lead(II) iodide, two-dimensional (2D) nanosheet
functional: rSCAN
electron effective mass: 0.28 m_0